DFT results

formula & symmetry & system & functional & remark & result \\
\hline
tungsten mononitride & #221 & point defect Cu_N, rich limits set by the pure elements or spontaneous vacancies, ignoring other compounds & RPBE on r²SCAN geometries & not checked against measurements & heat of solution of bulk copper at the W-rich limit 2.46 eV; heat of solution of bulk copper at the N-rich limit 2.93 eV \\
Na_i in amorphous GeO2 & - & charge +1, Fermi level at mid-gap, mean over cells' lowest sites & DD-PBE0 on r²SCAN geometries & not checked against measurements; a learned potential made the glass & incorporation energy relative to an isolated Na atom -4.71 eV \\
TiAl3 & I4/mmm & W on Al's site, the lowest of the inequivalent sites, rich limits set by the pure elements or spontaneous vacancies, ignoring other compounds & PBEsol on r²SCAN geometries & not checked against measurements & heat of solution of bulk tungsten at the Ti-rich limit 0.73 eV; heat of solution of bulk tungsten at the Al-rich limit 1.27 eV \\
single Sb atom inserted into an amorphous SiCN:H network with 39 at.% H & - & charge 0, mean over cells' lowest sites & PBEsol on r²SCAN geometries & not checked against measurements; the glass is a bond-switching model; the glass settled further in some cells & E_sol (ref. bulk Sb) 1.50 eV; incorporation energy relative to an isolated Sb atom -1.60 eV \\
cobalt & #225 & point defect N_i, ferromagnetic, most stable site, N next to 6 Co, N taken from N2 gas & r²SCAN on rescaled RPBE geometries & the same calculation in RPBE missed its lab check on heats of solution; this functional tends to overestimate metals' moments & solution energy without ZPE correction 1.12 eV; solution energy including RPBE zero-point energy 1.14 eV \\
Ni_i in amorphous Al2O3 & - & charge +1, Fermi level at mid-gap, mean over cells' lowest sites & r²SCAN+rVV10 on r²SCAN geometries & not checked against measurements; a learned potential made the glass; the glass settled further in some cells & E_sol (ref. bulk Ni) 1.42 eV; incorporation energy relative to an isolated Ni atom -3.43 eV \\
molybdenum monocarbide & #187 & point defect Cu_i & r²SCAN & not checked against measurements & dissolution energy of Cu, referenced to bulk Cu 5.83 eV \\
amorphous Si3N4 & - & one Ar atom, at one cell's lowest site, centred 2.55 Å from the nearest atom of the undisturbed glass, closest contact Ar to N 2.68 Å & r²SCAN+rVV10 & not checked against measurements; a learned potential made the glass & solution energy (relative to the free gas, negative if bound) 1.12 eV; ZPE correction to the solution energy 0.04 eV \\